DFT results

ωB97M-V//ωB97X-D3(BJ) predicts that gaseous Pt(C2H4)(CO)3 (name: tricarbonyl(ethylene)platinum) has a C 2p share of the extra electron's orbital in the fragmented anion of 62 %, a O 2p share of the extra electron's orbital in the fragmented anion of 24 %, a share of the extra electron's orbital in the fragmented anion that lies outside the free atoms' occupied shells of 13 % and a root-mean-square radius of the extra electron's orbital in the fragmented anion of 2.4 Å. ωB97M-V//ωB97X-D3(BJ) predicts that gaseous Ru(CO)4(thf) (name: tetracarbonyl(tetrahydrofuran)ruthenium) has a C 2p share of the extra electron's orbital in the fragmented anion of 43 %, a Ru 4d share of the extra electron's orbital in the fragmented anion of 19 %, a O 2p share of the extra electron's orbital in the fragmented anion of 19 %, a C 2s share of the extra electron's orbital in the fragmented anion of 9 %, a share of the extra electron's orbital in the fragmented anion that lies outside the free atoms' occupied shells of 8 % and a root-mean-square radius of the extra electron's orbital in the fragmented anion of 2.1 Å. ωB97M-V//ωB97X-D3(BJ) gives gaseous BCl3(OMe2) (name: trichloro(dimethyl ether)boron) a C 2p share of the extra electron's orbital in the fragmented anion of 99 % and a root-mean-square radius of the extra electron's orbital in the fragmented anion of 1.2 Å.